Simulation summary

r2SCAN predicts that tetragonal Hf3 Pd8 Ta1 Ti2 (space group #123) has a magnetization M of 0.00 μB per atom.